formula; system; method; shortest H···N hydrogen-bond distance (surface O-H donor) [Å]; largest change in Ta–N bond distance upon adsorption [Å]; largest change in C–N bond distance upon adsorption [Å]
Ta(NMe2)5 adsorbed on hydroxylated β-Ga2O3(010), with 5.8 terminal OH and 5.8 bridging OH per nm²; coverage 0.73 per nm², intact; r2SCAN+rVV10; 1.79; 0.081; 0.014